Simulation summary

Task: estimate the r2SCAN result for rhombohedral Ga₂Sc₂Y₃N₇ in R3̄m.
Answer: lowest optical phonon at the zone centre (negative if imaginary) 59.13 cm⁻¹

Task: estimate the r2SCAN result for hexagonal Mo₃Ti₃Ge₂Si in P6̄2m (-2% uniaxial strain along [0001]).
Answer: lowest optical phonon at the zone centre (negative if imaginary) 128.3 cm⁻¹

Q: What does SevenNet-0 (machine-learned potential) give for tetragonal InMgBr₂Cl in P4/mmm?
A: The lowest optical phonon at the zone centre (negative if imaginary) is -48.21 cm⁻¹.

Q: What does PBEsol give for BaBS3 in P1?
A: The lowest optical phonon at the zone centre (negative if imaginary) is 52.48 cm⁻¹, the mean electronic relative permittivity is 5.010 and the long-wavelength refractive index (mean over directions) is 2.238.